Calculations on RuTaSrAs₂ in I4̄m2 with r²SCAN yield an As 4p orbital occupancy per atom of 4.0 and a band center ε_4p − E_F of occupied As states of -4.06 eV.